rev-vdW-DF2 gives NO on the (0001) surface of ruthenium precovered with 5.9 chlorine atoms per nm² (slab area 1.02 × 10⁻¹⁴ cm² per cell) a net Bader charge on the adsorbate of -0.29 e, a work function change on adsorption of 0.14 eV and a highest harmonic wavenumber of the adsorbate of 1778 cm-1.

rev-vdW-DF2 gives SiH3SiH2SiH2 adsorbed on Si-terminated PtSi(011) (axes b < a < c) with 15.8 Si per nm² adsorbed beforehand (slab area 1.58 × 10⁻¹⁴ cm² per cell) (remark: the surface itself rearranges; the layer rearranges into a lower form than its reference; the search may have missed a lower arrangement of the layer) a net Bader charge on the adsorbate of 0.09 e, a work function change on adsorption of 0.03 eV and a highest harmonic wavenumber of the adsorbate of 2157 cm-1.

rev-vdW-DF2 gives CH3 on Mo(321) in the presence of 7.2 nm⁻² of preadsorbed CH3 (slab area 1.11 × 10⁻¹⁴ cm² per cell) (remark: the search may have missed a lower arrangement of the layer) a net Bader charge on the adsorbate of -0.47 e, a work function change on adsorption of -0.09 eV and a highest harmonic wavenumber of the adsorbate of 2983 cm-1.

rev-vdW-DF2 predicts that RuCl2(CO)3 adsorbed on Ru/Si-terminated CsCl-type RuSi(110) precovered with 5.1 Cl per nm² (0.97 nm² cell) (remark: the surface itself rearranges; an adsorbed state may be short-lived) has a net Bader charge on the adsorbate of -0.70 e, a work function change on adsorption of 0.40 eV and a highest harmonic wavenumber of the adsorbate of 2062 cm-1.